Computed values

orthorhombic Ba4Zn3CdSn4 (Imm2) was studied in PBEsol (remark: doubtful: the cell and its end members may not have kept one structure), where its energy of mixing from BaZnSn and BaCdSn in the P63/mmc structure equals 5.492 meV/atom.
orthorhombic Ba4ZnCd3Sn4 (Imm2) was studied in HSE06 (remark: doubtful: the cell and its end members may not have kept one structure), where its energy of mixing from BaZnSn and BaCdSn in the P63/mmc structure equals 4.732 meV/atom.
monoclinic Ba2ZnCdSn2 (C2/m) was studied in r2SCAN+SOC (remark: doubtful: it includes the strain energy of another functional's geometry), where its energy of mixing from BaZnSn and BaCdSn in the P63/mmc structure equals 4.785 meV/atom.